First-principles data

Formula, Space group, Theory, Bulk modulus [GPa]
Gd3Pd4Si4, Immm, r2SCAN+rVV10, 130